With r²SCAN, we obtain for Ga3LaNi [#107] a formation energy per atom of -0.7 eV/atom.
Calculations on Au2CuIr6Ta3 [#71] with HSE06 yield a formation energy per atom of -0.5 eV/atom.